First-principles data

1. a-SiO₂ (4.1 OH/nm²), band of the Si-O stretch of OH bonded to Si (the lower in wavenumber of 2 such; one mode per cell) at the reacting site before the step O-H* + O-SiCl3* → (O)2SiCl2* + HCl (earlier: SiCl4 binds at O-H and loses Cl as HCl), 1.5 nm² cell: PBEsol (remark: such values missed their lab check in r2SCAN+rVV10; one small patch, and a learned potential made the glass) harmonic frequency 907 cm-1